Simulation summary

monoclinic InSc₆YN₈ (C2/m, No. 12), biaxially strained by +1% in the (001) plane / BLYP / calculated band gap 0.5 eV
tetragonal PbS (I4/mmm, No. 139) / LDA / calculated band gap 0.0 eV [lab value: PbS (Fm-3m): band gap 0.42 eV (300 K)]